DFT results

| Formula | Space group | System | Functional | Result |
|---|---|---|---|---|
| Nb₅Ir₄Rh | P4/mmm | (101)-oriented surface, 5.6 Å thick film | r²SCAN | electronic density of states near the Fermi level (within about 0.2 eV) 0.921 states/eV per atom |
| Pt₃Ni₂Au | P4/mmm | - | v2-sregTM | electronic density of states near the Fermi level (within about 0.2 eV) 0.925 states/eV per atom; degree of spin polarisation around EF -51.67 %; maximum site-projected spin moment 0.855 μB |